{"formula": "ThBi", "sg": "Pm-3m", "case": "(110) surface", "xc": "DFT (r2SCAN)", "work function [eV]": 3.58}
{"formula": "titanium monoboride", "sg": "#62", "case": "(301) face", "xc": "DFT (r2SCAN)", "work function [eV]": 4.09}
{"formula": "LiSn2Te3", "sg": "#164", "case": "(01-12) face", "xc": "r2SCAN+rVV10", "work function [eV]": 4.74}
{"formula": "La2InTe", "sg": "#63", "case": "(111) face", "xc": "r2SCAN+rVV10", "work function [eV]": 3.19}
{"formula": "Zr3O", "sg": "#182", "case": "(20-21) face", "xc": "DFT (r2SCAN)", "work function [eV]": 3.17}
{"formula": "trimanganese silicide", "sg": "#223", "case": "(211) face", "xc": "DFT (r2SCAN)", "work function [eV]": 4.04}
{"formula": "MnNiSn", "sg": "F-43m", "case": "(110) surface", "xc": "DFT (r2SCAN)", "work function [eV]": 4.34}
{"formula": "LaMg2P2", "sg": "#164", "case": "(10-11) face", "xc": "DFT (r2SCAN)", "work function [eV]": 2.34}
{"formula": "LaInO", "sg": "#129", "case": "(102) face", "xc": "r2SCAN+rVV10", "work function [eV]": 2.87}
{"formula": "Ti5VFe4", "sg": "R-3m", "case": "(11-20) surface", "xc": "DFT (r2SCAN)", "work function [eV]": 4.56}
{"formula": "SmPd2Ge", "sg": "#62", "case": "(100) face", "xc": "DFT (r2SCAN)", "work function [eV]": 2.85}
{"formula": "SrPd4Si2", "sg": "#65", "case": "(010) face", "xc": "DFT (r2SCAN)", "work function [eV]": 1.85}
{"formula": "LiNd2S3", "sg": "C2/m", "case": "(10-1) surface", "xc": "DFT (r2SCAN)", "work function [eV]": 2.66}
{"formula": "Hf2SnP", "sg": "#194", "case": "(10-10) face", "xc": "DFT (r2SCAN)", "work function [eV]": 3.72}
{"formula": "BaCu3As2", "sg": "#12", "case": "(111) face", "xc": "DFT (r2SCAN)", "work function [eV]": 3.81}
{"formula": "Ba2Sb", "sg": "I4/mmm", "case": "(101) surface", "xc": "r2SCAN+rVV10", "work function [eV]": 2.37}
{"formula": "Nd2Co2In", "sg": "#127", "case": "(100) face", "xc": "DFT (r2SCAN)", "work function [eV]": 2.83}
{"formula": "Li2CuSn2", "sg": "#141", "case": "(105) face", "xc": "r2SCAN+rVV10", "work function [eV]": 3.82}
{"formula": "YVB4", "sg": "#55", "case": "(211) face", "xc": "DFT (r2SCAN)", "work function [eV]": 3.90}
{"formula": "YNiC", "sg": "#131", "case": "(102) face, no spin", "xc": "DFT (r2SCAN)", "work function [eV]": 3.62}
{"formula": "VFe3Al2", "sg": "P-3m1", "case": "(0001) surface", "xc": "DFT (r2SCAN)", "work function [eV]": 4.13}
{"formula": "SrNiIn4", "sg": "#63", "case": "(010) face, no spin", "xc": "DFT-PBEsol", "work function [eV]": 3.99}
{"formula": "Bi10Te3", "sg": "R-3m", "case": "(0001) surface", "xc": "r2SCAN+rVV10", "work function [eV]": 4.11}
{"formula": "C14 MgIr2", "case": "(10-10) face", "xc": "DFT-PBEsol", "work function [eV]": 4.26}
{"formula": "Cu4AuAl", "sg": "#12", "case": "(110) face", "xc": "DFT (r2SCAN)", "work function [eV]": 4.47}
{"formula": "NaCl-type terbium bismuthide", "case": "(100) face", "xc": "r2SCAN+rVV10", "work function [eV]": 4.04}
{"formula": "YGa3", "sg": "#194", "case": "(30-31) face", "xc": "DFT (r2SCAN)", "work function [eV]": 4.24}
{"formula": "Mn3Zn11", "sg": "Cmmm", "case": "(100) surface", "xc": "DFT (r2SCAN)", "work function [eV]": 4.40}
{"formula": "Ag5Au4Sn", "sg": "#2", "case": "(10-2) face", "xc": "DFT (r2SCAN)", "work function [eV]": 4.71}
{"formula": "CoNiGa2", "sg": "P4/mmm", "case": "(110) surface", "xc": "DFT (r2SCAN)", "work function [eV]": 4.84}
{"formula": "YRh4Ge2", "sg": "#62", "case": "(102) face", "xc": "DFT (r2SCAN)", "work function [eV]": 3.68}
{"formula": "Y2SiSe", "sg": "#141", "case": "(101) face", "xc": "DFT (r2SCAN)", "work function [eV]": 3.41}